First-principles data

Compound  Case  Theory  Remark  NQCC C_Q for ¹⁷O [MHz]
amorphous InGaZnO4 cooled from the melt at 270 K/ps  O atom (bonded to 2 In, 1 Ga and 1 Zn; 3.90 Å from the defect) at an O vacancy (charge +2; the missing O was bonded to 2 In and 1 Ga; nearest metals Ga at 2.1 Å, In at 2.4 Å, In at 2.8 Å, Ga at 3.5 Å and In at 3.8 Å)  HSE06 on r2SCAN geometries  such values missed their lab check; a learned potential made the glass; includes a lasting rearrangement of the glass  -3.85